Simulation summary

r2SCAN + T-matrix and Boltzmann transport predicts that Y on Ga's site in wurtzite GaN (P63mc) (neutral, 1e20 defects/cm³, averaged over directions) (remark: this method missed its lab check) has a 200 K lattice thermal conductivity of 171 W m-1 K-1, a 400 K lattice thermal conductivity of 98.8 W m-1 K-1 and a 600 K lattice thermal conductivity of 71.1 W m-1 K-1.
r2SCAN + T-matrix and Boltzmann transport predicts that the Sb_P defect in zinc-blende boron phosphide (neutral, defect concentration 1 × 10²⁰ cm⁻³) (remark: this method missed its lab check) has a 200 K lattice thermal conductivity of 225 W m-1 K-1, a 400 K lattice thermal conductivity of 117 W m-1 K-1 and a 600 K lattice thermal conductivity of 84.1 W m-1 K-1.
PBEsol (partly with r2SCAN force constants) + T-matrix and Boltzmann transport gives the Fe_i defect in indium gallium zinc oxide (ZnInGaO4) (R3m) (ordered structure, charge state +3, 5 unpaired electrons, phonon-carrier scattering neglected, defect concentration 1×10²⁰ cm⁻³, directionally averaged) (remark: the same calculation in r2SCAN missed its lab check on dopants that give free carriers; the defect's scattering is probably a little low; leaves out scattering by the defect's spin or reorientation; the real, disordered material conducts heat much less well) a 200 K lattice thermal conductivity of 22.5 W m-1 K-1, a 400 K lattice thermal conductivity of 11.3 W m-1 K-1 and a 600 K lattice thermal conductivity of 7.76 W m-1 K-1.
r2SCAN + T-matrix and Boltzmann transport gives interstitial Cu in BN (F-43m) (charge -1, no free-carrier scattering, 1e20 defects/cm³) (remark: this method missed its lab check on dopants that give free carriers; the defect's scattering is probably a little low) a 200 K lattice thermal conductivity of 382 W m-1 K-1, a 400 K lattice thermal conductivity of 220 W m-1 K-1 and a 600 K lattice thermal conductivity of 195 W m-1 K-1.
HSE06 (partly with r2SCAN force constants) + T-matrix and Boltzmann transport gives the Sc_Al defect in wurtzite aluminum nitride (uncharged defects at 1E20/cm3, mean over crystal directions) (remark: the same calculation in r2SCAN missed its lab check) a 200 K lattice thermal conductivity of 319 W m-1 K-1, a 400 K lattice thermal conductivity of 148 W m-1 K-1 and a 600 K lattice thermal conductivity of 98.3 W m-1 K-1.
PBEsol (partly with r2SCAN force constants) + T-matrix and Boltzmann transport predicts that the Mn_Si defect in zinc-blende GeSi (F-43m) (ordered host lattice, charge-neutral defect with 3 unpaired electron spins, N_defect = 1 x 10^20 cm^-3) (remark: the same calculation in r2SCAN missed its lab check; leaves out scattering by the defect's spin or reorientation; rough, as its electronic state depends on the k-points; the real, disordered material conducts heat much less well) has a 200 K lattice thermal conductivity of 33.3 W m-1 K-1, a 400 K lattice thermal conductivity of 21.6 W m-1 K-1 and a 600 K lattice thermal conductivity of 16.7 W m-1 K-1.
r2SCAN + T-matrix and Boltzmann transport predicts that the Si_Hf defect in monoclinic hafnium oxide (P21/c) (q = -2, defect density 1×10²⁰ cm⁻³, without phonon-carrier scattering, orientational average) (remark: this method missed its lab check on dopants that give free carriers; the defect's scattering is probably a little low; the host's anharmonic force constants fit less well than usual) has a 200 K lattice thermal conductivity of 15.5 W m-1 K-1, a 400 K lattice thermal conductivity of 8.19 W m-1 K-1 and a 600 K lattice thermal conductivity of 5.76 W m-1 K-1.
r2SCAN + T-matrix and Boltzmann transport gives O on C's site in C (Fd-3m) (neutral, 2 unpaired electrons, 1e20 defects/cm³) (remark: this method missed its lab check; leaves out scattering by the defect's spin or reorientation) a 200 K lattice thermal conductivity of 1660 W m-1 K-1, a 400 K lattice thermal conductivity of 594 W m-1 K-1 and a 600 K lattice thermal conductivity of 467 W m-1 K-1.
r2SCAN + T-matrix and Boltzmann transport gives the Mg_C defect in 3C-silicon carbide (q = +4, Mg relaxed off-site to a vacancy–interstitial-like geometry, no electron–phonon scattering, defect density 1e20 cm⁻³) (remark: this method missed its lab check on dopants that give free carriers; the defect's scattering is probably a little low; may not be converged in the phonon mesh) a 200 K lattice thermal conductivity of 253 W m-1 K-1, a 400 K lattice thermal conductivity of 148 W m-1 K-1 and a 600 K lattice thermal conductivity of 109 W m-1 K-1.
PBEsol (partly with r2SCAN force constants) + T-matrix and Boltzmann transport gives the Ta_Al defect in alpha-alumina (q = +2, defect density 1×10²⁰ cm⁻³, without phonon-carrier scattering, orientational average) (remark: the same calculation in r2SCAN missed its lab check on dopants that give free carriers; the defect's scattering is probably a little low; may not be converged in the phonon mesh) a 200 K lattice thermal conductivity of 35.5 W m-1 K-1, a 400 K lattice thermal conductivity of 18.3 W m-1 K-1 and a 600 K lattice thermal conductivity of 12.9 W m-1 K-1.
PBEsol (partly with r2SCAN force constants) + T-matrix and Boltzmann transport predicts that the Ta_Al defect in cubic aluminum arsenide (neutral charge state, spin moment 2 μ_B, defect density 1×10²⁰ cm⁻³) (remark: the same calculation in r2SCAN missed its lab check; leaves out scattering by the defect's spin or reorientation) has a 200 K lattice thermal conductivity of 33.3 W m-1 K-1, a 400 K lattice thermal conductivity of 20.1 W m-1 K-1 and a 600 K lattice thermal conductivity of 14.4 W m-1 K-1.
HSE06 (partly with r2SCAN force constants) + T-matrix and Boltzmann transport predicts that Si on Ga's site in zinc-blende GaP (F-43m) (charge +1, no free-carrier scattering, 1e20 defects/cm³) (remark: the same calculation in r2SCAN missed its lab check on dopants that give free carriers; the defect's scattering is probably a little low) has a 200 K lattice thermal conductivity of 114 W m-1 K-1, a 400 K lattice thermal conductivity of 58.5 W m-1 K-1 and a 600 K lattice thermal conductivity of 38.6 W m-1 K-1.
HSE06 (partly with r2SCAN force constants) + T-matrix and Boltzmann transport predicts that the Au_Zn defect in wurtzite zinc oxide (defect charge -1, Au in a relaxed off-site position, scattering by free carriers excluded, 1e20 defects per cm³, mean over crystal directions) (remark: the same calculation in r2SCAN missed its lab check on dopants that give free carriers; the defect's scattering is probably a little low) has a 200 K lattice thermal conductivity of 35.6 W m-1 K-1, a 400 K lattice thermal conductivity of 20.2 W m-1 K-1 and a 600 K lattice thermal conductivity of 14.0 W m-1 K-1.
r2SCAN + T-matrix and Boltzmann transport gives the Tl_Si defect in silicon-I (q = -1, defect density 1×10²⁰ cm⁻³, without phonon-carrier scattering) (remark: this method missed its lab check on dopants that give free carriers) a 200 K lattice thermal conductivity of 74.8 W m-1 K-1, a 400 K lattice thermal conductivity of 48.5 W m-1 K-1 and a 600 K lattice thermal conductivity of 36.3 W m-1 K-1.
r2SCAN + T-matrix and Boltzmann transport gives the Mo_Ga defect in corundum-type gallium oxide (q = +3, defect density 1×10²⁰ cm⁻³, without phonon-carrier scattering, orientational average) (remark: this method missed its lab check on dopants that give free carriers; the defect's scattering is probably a little low; the change in the bonds probably reaches beyond the atoms calculated) a 200 K lattice thermal conductivity of 20.6 W m-1 K-1, a 400 K lattice thermal conductivity of 10.2 W m-1 K-1 and a 600 K lattice thermal conductivity of 6.90 W m-1 K-1.
HSE06 (partly with r2SCAN force constants) + T-matrix and Boltzmann transport predicts that the Be_Si defect in beta-silicon nitride (P63/m) (q = -2, defect density 1×10²⁰ cm⁻³, without phonon-carrier scattering, orientational average) (remark: the same calculation in r2SCAN missed its lab check on dopants that give free carriers; the defect's scattering is probably a little low; the change in the bonds probably reaches beyond the atoms calculated; this method makes the pure crystal's conductivity far too high) has a 200 K lattice thermal conductivity of 264 W m-1 K-1, a 400 K lattice thermal conductivity of 114 W m-1 K-1 and a 600 K lattice thermal conductivity of 71.7 W m-1 K-1.
HSE06 (partly with r2SCAN force constants) + T-matrix and Boltzmann transport gives the C_As defect in zinc-blende gallium arsenide (F-43m) (q = -1, defect density 1×10²⁰ cm⁻³, without phonon-carrier scattering) (remark: the same calculation in r2SCAN missed its lab check on dopants that give free carriers; the defect's scattering is probably a little low) a 200 K lattice thermal conductivity of 48.1 W m-1 K-1, a 400 K lattice thermal conductivity of 25.1 W m-1 K-1 and a 600 K lattice thermal conductivity of 17.0 W m-1 K-1.
r2SCAN + T-matrix and Boltzmann transport gives the Fe_In defect in bixbyite indium oxide (Ia-3) (indium site of point symmetry S6, charge-neutral, total spin moment 5 μ_B per defect, defect density 1e20 cm⁻³) (remark: this method missed its lab check; leaves out scattering by the defect's spin or reorientation) a 200 K lattice thermal conductivity of 22.2 W m-1 K-1, a 400 K lattice thermal conductivity of 9.45 W m-1 K-1 and a 600 K lattice thermal conductivity of 6.26 W m-1 K-1.
PBEsol (partly with r2SCAN force constants) + T-matrix and Boltzmann transport gives Br on O's site in MgO (Fm-3m) (charge +1, no free-carrier scattering, 1e20 defects/cm³) (remark: the same calculation in r2SCAN missed its lab check on dopants that give free carriers; the defect's scattering is probably a little low) a 200 K lattice thermal conductivity of 54.0 W m-1 K-1, a 400 K lattice thermal conductivity of 29.1 W m-1 K-1 and a 600 K lattice thermal conductivity of 19.7 W m-1 K-1.
HSE06 (partly with r2SCAN force constants) + T-matrix and Boltzmann transport predicts that the N_Ge defect in diamond-cubic germanium (q = -1, defect density 1×10²⁰ cm⁻³, without phonon-carrier scattering) (remark: the same calculation in r2SCAN missed its lab check on dopants that give free carriers; from a small supercell, whose images affect the defect strongly; the force constants are rough) has a 200 K lattice thermal conductivity of 63.6 W m-1 K-1, a 400 K lattice thermal conductivity of 35.5 W m-1 K-1 and a 600 K lattice thermal conductivity of 24.7 W m-1 K-1.
HSE06 (partly with r2SCAN force constants) + T-matrix and Boltzmann transport predicts that the B_Zr defect in m-zirconia (charge state -1, off-site B (interstitial–vacancy-like), free-carrier scattering neglected, defect concentration 1×10²⁰ cm⁻³, directionally averaged) (remark: the same calculation in r2SCAN missed its lab check on dopants that give free carriers; the defect's scattering is probably a little low; the host's anharmonic force constants fit less well than usual) has a 200 K lattice thermal conductivity of 12.6 W m-1 K-1, a 400 K lattice thermal conductivity of 6.96 W m-1 K-1 and a 600 K lattice thermal conductivity of 5.07 W m-1 K-1.
r2SCAN + T-matrix and Boltzmann transport predicts that the Sb_Ge defect in rutile germanium dioxide (q = +1, defect density 1×10²⁰ cm⁻³, without phonon-carrier scattering, orientational average) (remark: this method missed its lab check on dopants that give free carriers; the defect's scattering is probably a little low) has a 200 K lattice thermal conductivity of 81.5 W m-1 K-1, a 400 K lattice thermal conductivity of 34.5 W m-1 K-1 and a 600 K lattice thermal conductivity of 22.0 W m-1 K-1.
PBEsol (partly with r2SCAN force constants) + T-matrix and Boltzmann transport gives the F_As defect in zinc-blende boron arsenide (1E20 defects/cm3, defect charge +1 e, 1 unpaired e⁻, F relaxed away from the ideal site, free-carrier scattering not included) (remark: the same calculation in r2SCAN missed its lab check on dopants that give free carriers; leaves out scattering by the defect's spin or reorientation; from a small supercell, whose images affect the defect strongly) a 200 K lattice thermal conductivity of 116 W m-1 K-1, a 400 K lattice thermal conductivity of 72.6 W m-1 K-1 and a 600 K lattice thermal conductivity of 58.2 W m-1 K-1.
HSE06 (partly with r2SCAN force constants) + T-matrix and Boltzmann transport gives the phosphorus monovacancy (V_P) in ZB indium phosphide (q = +3, defect density 1×10²⁰ cm⁻³, without phonon-carrier scattering) (remark: the same calculation in r2SCAN missed its lab check on dopants that give free carriers; the defect's scattering is probably a little low; a lower structure may have been missed; this charge state may not be the stable one) a 200 K lattice thermal conductivity of 22.6 W m-1 K-1, a 400 K lattice thermal conductivity of 14.0 W m-1 K-1 and a 600 K lattice thermal conductivity of 10.3 W m-1 K-1.